First-principles data

Within PET-OMAD-S+D3(BJ) (machine-learned potential), Cs2Pb2Cl3I3 in Pmm2 is found to have a formation energy per atom of -1.41 eV per atom.